DFT results

r²SCAN run on MoAlF6 (Fm-3m, No. 225) finished: formation energy = -3.20 eV/atom
r²SCAN run on LaSbBr6 (P3) finished: formation energy = -1.46 eV/atom
r²SCAN run on Cd2As2Te5 (C2, No. 5) finished: formation energy = -0.18 eV/atom
r²SCAN run on SnZn2ON2 (Cmc2_1, No. 36) finished: formation energy = -0.60 eV/atom
r2SCAN+rVV10 run on Bi2PbO4 (Cmcm, No. 63) finished: formation energy = -1.26 eV/atom
GGA-PBE run on PbI2 (lead iodide) (P31c, No. 159) finished: formation energy = -0.64 eV/atom [observed: PbI2 (P-3m1): formation enthalpy = -175.48 kJ/mol (298 K)]
r²SCAN run on NaBaAgC4 (R3m) finished: formation energy = 0.30 eV/atom
r²SCAN run on Na3InP2O8 (C2/m, No. 12) finished: formation energy = -2.38 eV/atom
PBE+U run on Cr2O3 (chromia) (R-3, No. 148) finished: formation energy = -2.24 eV/atom [observed: Cr2O3 (R-3c): formation enthalpy = -1139.7 kJ/mol (298 K)]
r2SCAN+U run on NiTcO3 (R3c) finished: formation energy = -1.52 eV/atom
r²SCAN run on La2Ni8B2H (Cmm2) finished: formation energy = -0.38 eV/atom
r²SCAN run on Tl3SbS4 (P-1, No. 2) finished: formation energy = -0.40 eV/atom
r²SCAN run on Y2S3 (yttrium sulfide) (Pnma, No. 62) finished: formation energy = -2.39 eV/atom [observed: Y2S3 (P21/m): formation enthalpy = -1180 kJ/mol (298 K)]
r2SCAN+U+rVV10 run on MoNbCl7 (C2/m, No. 12) finished: formation energy = -1.39 eV/atom
r²SCAN run on BeZr3Si3 (Imm2, No. 44) finished: formation energy = -0.85 eV/atom
r²SCAN run on Ni2Ag5Sb2O10 (C2/m, No. 12) finished: formation energy = -0.90 eV/atom
r2SCAN+rVV10 run on spinel CdY2Te4 finished: formation energy = -1.33 eV/atom
optB86b-vdW run on NbBr2Cl3 (P6_3/mmc, No. 194) finished: formation energy = -1.18 eV/atom
r2SCAN+U run on CoSO4 (cobalt sulfate) (Pnma, No. 62) finished: formation energy = -1.55 eV/atom [observed: formation enthalpy = -867.9 kJ/mol (298 K)]
GGA-PBE run on clinopyroxene MgGeO3 (C2/c) finished: formation energy = -2.12 eV/atom [observed: MgGeO3 (phase not stated): formation enthalpy = -1208.3 kJ/mol (298 K)]
r²SCAN run on CuFe3TiS4 (P-43m) finished: formation energy = -0.64 eV/atom
r2SCAN+U+rVV10 run on MnSbF8 (C2/c, No. 15) finished: formation energy = -2.53 eV/atom
GGA-PBEsol run on NbNaTe2 (P6_3/mmc, No. 194) finished: formation energy = -0.65 eV/atom
r2SCAN+U run on PbMn(BO3)2 (R-3) finished: formation energy = -2.12 eV/atom
HSE06 run on PdNaRbH2 (P4/nmm, No. 129) finished: formation energy = -0.27 eV/atom
r2SCAN+rVV10 run on SbAsTe2I2 (C2/m, No. 12) finished: formation energy = -0.19 eV/atom
r²SCAN run on GaFeMnGe2 (P3m1, No. 156) finished: formation energy = -0.01 eV/atom
r2SCAN+rVV10 run on ZrAs (P63/mmc) finished: formation energy = -1.28 eV/atom
r²SCAN run on Li5Be2N3 (P-1) finished: formation energy = -0.72 eV/atom
r2SCAN+rVV10 run on Li4GeO4 (Cmcm) finished: formation energy = -2.18 eV/atom
r2SCAN+rVV10 run on Rb2MgSiS4 (Fddd) finished: formation energy = -1.40 eV/atom
r²SCAN run on Na2ICl3 (C2/m, No. 12) finished: formation energy = -1.45 eV/atom